The reaction O-H* + Hf(NMe2)4 → O-Hf(NMe2)3* + HNMe2 (Hf(NMe2)4 = tetrakis(dimethylamido)hafnium) at a full inhibitor layer of 1,2,4-triazole (bound by triazole + OH* → C2H2N3* + H2O; 3.4 per nm²) on amorphous SiO2 with 4.1 OH per nm² (1.45 nm² cell, gas at 10 Pa) was studied in transition-state theory on rev-vdW-DF2//r²SCAN+rVV10 (remark: not checked against measurements; a higher saddle may lie on the way; an unconfirmed saddle; one patch of a glass that a learned potential made; the slab has a lower form; with estimated vibrations), where its log10 of the rate constant of the reaction from the adsorbed state in s⁻¹ (250 °C) equals 2.8.
Within r²SCAN+rVV10//rev-vdW-DF2, the reaction SiCl3I* → SiCl3* + I* on Si-terminated Mo3Si(110) (remark: not checked against measurements; an adsorbed state has a lower form, perhaps behind a barrier) is found to have a reaction energy (each species adsorbed separately) of -1.33 eV.
an isolated pair of neutral Zn and Os atoms (lowest electronic state found, head-on collision, by centre-of-mass energy) was studied in scalar-relativistic MP2 (remark: not checked against measurements; lacks spin-orbit coupling, which matters here), where its distance of closest approach (at 1 eV) equals 2.006 Å, its distance of closest approach (at 3 eV) equals 1.853 Å, its distance of closest approach (at 10 eV) equals 1.619 Å, its distance of closest approach (at 30 eV) equals 1.374 Å and its distance of closest approach (at 100 eV) equals 1.106 Å.
gaseous SnMeF2 (name: difluoro(methyl)tin) was studied in CCSD(T)//ωB97X-D3(BJ) (remark: not checked against measurements), where its vertical ionization energy equals 9.32 eV, its adiabatic ionization energy equals 8.34 eV, its vertical electron affinity equals 2.40 eV, its adiabatic electron affinity equals 2.90 eV and its anion vertical detachment energy equals 3.24 eV.
A C atom (bonded to 2 H and 2 C; one of 2 alike) of intact adsorbed BuOH on adsorbate-free Ru(0001) (surface coverage 0.99 nm⁻²) was studied in r²SCAN on r²SCAN+rVV10 geometries, where its Bader charge of C (ground state) equals 0.08 e, its Bader charge of C (with the core hole, counting its charge) equals -1.06 e, its adsorbate's gain of Bader electrons with the core hole (which overstates the charge transfer) equals 0.36 and its range of the initial-state C 1s shifts over the like atoms (highest less lowest) equals 0.29 eV.
An O atom (bonded to 2 In and 1 Ga at 1.85 to 2.13 Å) in amorphous mixed oxide of indium, gallium and zinc in the atomic proportions 3:1:2 (quenched sample no. 4, free of defects) was studied in r²SCAN with semicore states (remark: such values missed their lab check; a learned potential made the glass), where its quadrupole coupling C_Q of ¹⁷O equals 4.19 MHz.
An In atom (bonded to 6 O; 3.89 Å from the defect) at an O vacancy holding one H (charge +1; as H on metal; the missing O was bonded to 2 In and 2 Zn; nearest metals Zn at 1.9 Å, In at 2.0 Å, In at 2.4 Å, Zn at 2.5 Å and Zn at 3.8 Å) in amorphous InGaZnO4 was studied in DFT-r2SCAN (remark: such values missed their lab check, which had only other elements; a learned potential made the glass), where its quadrupole coupling C_Q of ¹¹⁵In equals 281 MHz and its field-gradient asymmetry η equals 0.34.
Within ωB97X-D3(BJ), the gas-phase formation of Ti(SiHCl2)I3 and HI from TiI4 and SiH2Cl2 by silylation is found to have a Ti-Si distance (new bond in the first product) of 2.49 Å, a Ti-Si Mayer bond order (new bond in the first product) of 0.91, a Hirshfeld charge on the Ti in the first product of 0.18 e, a H-I distance (new bond in the second product) of 1.61 Å and a H-I Mayer bond order (new bond in the second product) of 0.99.
the gas-phase dissociation AlMe2(NCO) → AlMe(NCO) + CH3 was studied in B2GP-PLYP-D3(BJ)//ωB97X-D3(BJ) (remark: not checked against measurements), where its bond dissociation energy at 0 K equals 3.50 eV.
Within rev-vdW-DF2, substitutional Cl at the Si site 3.0 Å below the Co/Si-terminated CoSi(100) surface (remark: this method missed its lab check on pure metals; the clean slab may be magnetic) is found to have a substitution energy (Cl taken from gaseous HCl minus ½ H2, Si returned to solid Si) of 4.42 eV.
S in place of one Nb atom 0.7 Å below the Si-terminated NbSi2(10-12) surface (S relaxes off the site) was studied in BEEF-vdW on rescaled rev-vdW-DF2 geometries (remark: the same calculation in rev-vdW-DF2 missed its lab check on pure metals), where its substitution energy (S taken from gaseous H2S minus H2, Nb returned to solid Nb) equals 1.02 eV and its segregation energy (from the like site 4.1 Å deep, negative if this site is favored) equals -3.24 eV.
Within ωB97M-V//ωB97X-D3(BJ), dissociative electron ionisation of an isolated AsO2F molecule into AsO2⁺, atomic fluorine and 2 outgoing electrons (remark: not checked against measurements) is found to have a thermochemical threshold energy at 0 K of 14.29 eV.
the transition structure for the gas-phase conversion of MoCl5 and SiH(OSiH3)3 into MoHCl4 and SiCl(OSiH3)3 (doublet path; second reactant: a molecular model of a hydride; surface modeled: silica) was studied in ωB97X-D3(BJ), where its Mo-Cl distance (breaking bond) equals 2.50 Å, its Mo-Cl Mayer bond order (breaking bond) equals 0.63, its Si-H distance (breaking bond) equals 1.66 Å, its Si-H Mayer bond order (breaking bond) equals 0.32, its Mo-H distance (forming bond) equals 1.72 Å and its Mo-H Mayer bond order (forming bond) equals 0.55.
Within detailed balance with unit sticking on rev-vdW-DF2, c-C5H6/NiSi(111) (Ni/Si-terminated) (remark: this method missed its lab check on binding energies) is found to have a log10 of the desorption rate constant in s⁻¹ (200 °C) of -1.5, a log10 of the desorption rate constant in s⁻¹ (300 °C) of 2.1 and a log10 of the desorption rate constant in s⁻¹ (400 °C) of 4.6.
Si–N bond cleavage by HF together with H3O⁺ in the silicon nitride cluster model Si(NHSiH3)2(NH2)-NHSiH3 in aqueous solution (reactants plus 3 explicit H2O, preformed etchant complex conc. 1 M, associative mechanism) was studied in r²SCAN-D4/SMD//B3LYP-D4 (remark: this method missed its lab check), where its Gibbs energy of the reactant complex relative to the separated reactants (25 °C) equals -24.5 kJ/mol, its Gibbs energy of the first transition state relative to the separated reactants (Si-F forms and 3 H transfers, 25 °C) equals -5.1 kJ/mol, its Gibbs energy of the first intermediate relative to the separated reactants (adduct, 25 °C) equals -55.9 kJ/mol, its Gibbs energy of the second intermediate relative to the separated reactants (adduct, 25 °C) equals -72.5 kJ/mol, its Gibbs energy of the third transition state relative to the separated reactants (Si-N breaks, 25 °C) equals -39.5 kJ/mol and its Gibbs energy of the product complex relative to the separated reactants (25 °C) equals -104.7 kJ/mol.
the gas-phase reaction Ca(iPr-amd)2 → Ca(iPr-amd) + iPr-amd (iPr-amd: N,N'-diisopropylacetamidinato) was studied in a collision-limit estimate on PBE0-D3(BJ) (remark: not checked against measurements), where its log10 of an upper bound on the high-pressure rate constant in s⁻¹ (200 °C) equals -25.2, its log10 of an upper bound on the high-pressure rate constant in s⁻¹ (300 °C) equals -17.2 and its log10 of an upper bound on the high-pressure rate constant in s⁻¹ (400 °C) equals -11.5.
Ta vacancy migration in Ta2N (P-31m, No. 162) (native-atom diffusion, not impurity diffusion) was studied in PBEsol on r²SCAN geometries (remark: not checked against measurements; activation energies built on it missed their lab check), where its migration barrier (within the (001) plane) equals 3.68 eV and its upper bound on the migration barrier (in all three dimensions) equals 4.35 eV.
an O2 molecule at an interstitial site in amorphous InGaZnO with an In:Ga:Zn ratio of 4:2:3 (located by a void, where at net charge 0 it sits as triplet molecular O2, one O free of metal bonds and the other forming a 2.59 Å In–O bond, electron chemical potential at the CBM, gaseous O2 as reference state) was studied in DFT-r2SCAN (remark: a learned potential made the glass; not checked against measurements, and a related check on crystals missed; without dispersion; one site in one model; includes a lasting rearrangement of the glass), where its formation energy (charge -1) equals 0.02 eV.
the reaction GeCl(NH2)3(g) + e⁻ → GeCl(NH2)2⁺(g) + NH2⁻(g) + e⁻ was studied in PBE0-D3(BJ)//ωB97X-D3(BJ) (remark: not checked against measurements), where its thermochemical threshold energy at 0 K equals 9.89 eV.
the gas-phase dissociative ionization e⁻ + MoF5(NCO) → MoF4(NCO)⁺ + F + 2 e⁻ was studied in r²SCAN-D4//ωB97X-D3(BJ) (remark: not checked against measurements), where its thermochemical threshold energy at 0 K equals 13.05 eV.
A F interstitial (F_{i}) in 4H-SiC (P63mc, No. 186) (4H polytype, -1 charge state, defect concentration 1×10²⁰ cm⁻³, free-carrier scattering neglected, directionally averaged) was studied in r²SCAN + T-matrix and Boltzmann transport (remark: this method missed its lab check on dopants that give free carriers; the defect's scattering is probably a little low), where its reduction of the lattice thermal conductivity at 300 K equals 31 % and its added thermal resistivity at 300 K equals 1.0 m K/kW.
Within optB88-vdW//r²SCAN+rVV10, the reaction Hf(NMe2)4 → C8H23HfN4* + H* (by C-H scission; Hf(NMe2)4 = tetrakis(dimethylamido)hafnium) at a full inhibitor layer of ethanol (bound by EtOH → C2H5O* + ½ H2; 6.7 per nm²) on clean tungsten (110) surface (1.48 nm² surface unit cell) (remark: not checked against measurements; an unconfirmed saddle; the inhibitors move aside, over an unknown barrier) is found to have a transition-state energy (relative to the separated reactants) of 1.46 eV, an activation barrier (from the adsorbed state) of 2.38 eV and a shift of the transition-state energy by the inhibitor (inhibited less uninhibited surface, each at its best site) of 4.38 eV.
The reaction [C6H4N3]* + MoO2Cl2 → Cl* + [C6H4N3]MoO2Cl* at a full inhibitor layer of benzotriazole (bound by benzotriazole → C6H4N3* + ½ H2; 5.0 per nm²), less one molecule per cell, on TiN (100), bare (1.78 nm² surface unit cell) was studied in optB88-vdW//r²SCAN+rVV10 (remark: not checked against measurements), where its reaction energy (from the separated reactants to the adsorbed products) equals -0.06 eV.
Within HSE06 on r²SCAN geometries, an O atom (bonded to 1 In and 1 Ga; to 1 In and 2 Ga without the defect; 1.69 Å from the defect) at an O vacancy holding two H (charge +2; as one H on metal and a hydroxyl; the missing O was bonded to 2 Ga and 1 Zn; nearest metals Ga at 1.8 Å, Ga at 1.9 Å, Zn at 2.1 Å, Ga at 2.5 Å and Ga at 3.7 Å) in amorphous mixed oxide of indium, gallium and zinc in the atomic proportions 2:1:1 (remark: such values missed their lab check; a learned potential made the glass) is found to have a quadrupole coupling C_Q of ¹⁷O of -4.92 MHz.